Simulation summary

With HSE06, we obtain for FeMnCa4N4 (Cm, no. 8) (remark: not the ground state) a magnetic moment of 0.5 μB/atom. With r²SCAN, we obtain for CaZnAuAl (Cmc21) a D_calc of 6.932 g/cm3, an average nearest-neighbour interatomic distance of 2.721 Å, a unit-cell parameter a of 4.413 Å, a b-axis lattice constant of 10.12 Å, a c lattice constant of 7.071 Å and a ⟨d_NN⟩ (Zn site, 12-fold coordination) of 3.046 Å. With HISS, we obtain for Pb2RuBaO6 (R-3, no. 148) a magnetic moment of 0.2 μB/atom. With HSE06, we obtain for AgMoFr2Cl6 (Fm-3m, no. 225) an E_f of -1.4 eV atom⁻¹. With PET-MAD-S 1.6+D3(BJ) (machine-learned potential), we obtain for MgCaLi2Br4Cl2 (P1, no. 1) (+1% uniaxial strain parallel to [010]) a V/N of 24 Å³/atom. Calculations on antiperovskite SnSr3O (Pm-3m, no. 221) with LDA yield a wavenumber of the lowest-lying optical phonon at the Brillouin zone centre (negative if imaginary) of 85.24 1/cm. Calculations on Pb2Ge3C (Cm, no. 8) with PBEsol yield an elastic-constant Debye temperature T_D of 233.0 K. With HSE06, we obtain for Zn2Cd2MgS5 (Imm2, no. 44) ((001) biaxial strain, ε = -0.5%) a longest Cd–X distance (X = first-shell neighbor) of 2.530 Å and a perpendicular strain ε_⊥ along the (001) normal of 0.638 %. With OFR2, we obtain for RuAg2Br6 (Fm-3m, no. 225) (remark: not the ground state) a V/N of 26 Å³/atom. With r²SCAN, we obtain for CsNa2TlCl4 (P2/m) a directionally averaged hole effective mass (harmonic mean) of 1.382 m_0. Calculations on CdPb3Te4 (Cmmm, no. 65) with GFN1-xTB (tight binding) yield a compression modulus of 78 GPa. With PBEsol, we obtain for Cu3TaTi4 (P4/mmm, no. 123) a N(E) within ~0.2 eV of E_F of 1.287 states/eV per atom. Calculations on Ga2AlAg3O6 (C2/m, no. 12) (+1% uniaxial strain parallel to [001]) with PBEsol yield a V/N of 12 Å³/atom. With SevenNet-0 (machine-learned potential), we obtain for PtRhIr2 (I-4m2, no. 119) an E_f of 0.0 eV atom⁻¹. With HSEsol, we obtain for MnCu8 (I4/mmm) (remark: not the ground state) a calculated energy gap of 0.0 eV. With r2SCAN+D4, we obtain for Al3InN3As (P3m1, no. 156) a N(E) within ~0.2 eV of E_F of 0.103 states/eV per atom.